First-principles data

ligand-exchange pathway from RhCl3 + Al(C2H5)3 to Rh(C2H5)Cl2 + Al(C2H5)2Cl in the gas phase
functional: ωB97X-D3(BJ)
remark: a ground state's spin is unsure
R_Rh–Cl (reacting bond in reactant 1): 2.16 Å
MBO of the reacting Rh–Cl bond in reactant 1: 1.09
Hirshfeld stockholder charge of the first reactant's rhodium atom: 0.47 e